DFT results

Within DFT (PBE), a neutral arsenic-on-indium antisite defect (site 2 of 2) in ordered In0.5Ga0.5As (R3m) (supercell of 32 atoms) is found to have a mean outward displacement of first-shell atoms from the defect site of -0.027 Å and a maximum host-atom displacement Δr_max of 0.052 Å.
A sheet of SnSSe (C2/m) (1 layer) was studied in r²SCAN+D3(BJ), where its reciprocal of the direction-averaged inverse hole effective mass equals 0.502 m0.
Within DFT (PBE), wurtzite-derived zinc silicon nitride(1 0 0) (t_film = 13.1 Å) is found to have a calculated electronic band gap of 2.22 eV.
Within rSCAN, cesium hexafluoroniobate(V) (CsNbF6) (R-3) is found to have a calculated electronic band gap of 6.11 eV.
Ga3Sb2P (Imm2) was studied in DFT (PBEsol) (remark: doubtful: the gap is so narrow that the bands may be crossed or inverted), where its calculated smallest valence-to-conduction band gap at the same k-point equals 0.123 eV.
Within revPBE, B3 beryllium telluride(1 1 0) (t_film = 9.9 Å) is found to have a surface energy of 0.41 J/m2.
Zn substituting for Au in Cd2AuAg (Fm-3m) (25% Zn) was studied in DFT-LDA, where its density of states within about 0.4 eV of the Fermi energy equals 0.243 states/eV per atom.
Gallium incorporated on the silicon sublattice (site 2 of 2) in ordered Ge1.5Si1.5N4 (C2) (1/6 substitution) was studied in DFT (PBE), where its energy of substitution equals 2.69 eV.